When PbCdGeO4 [Pmc21, #26] ((100)-plane biaxial strain: +1.6%, cell clamped out of plane) is calculated with PBEsol, the lowest optical phonon at the zone centre (negative if imaginary) is 55.81 cm⁻¹. When LuBaO6I [P312, #149] is calculated with HSE06, the lowest optical phonon at the zone centre (negative if imaginary) is 76.17 cm⁻¹. We ran SevenNet-0 (machine-learned potential) on Ti3SnCGe3 [P3m1, #156] and found that its lowest optical phonon at the zone centre (negative if imaginary) is -78.08 cm⁻¹. When BiAuOTe [Cmme, #67] (external pressure of 3 GPa) is calculated with PET-MAD-S 1.6 (machine-learned potential), the lowest optical phonon at the zone centre (negative if imaginary) is 23.97 cm⁻¹.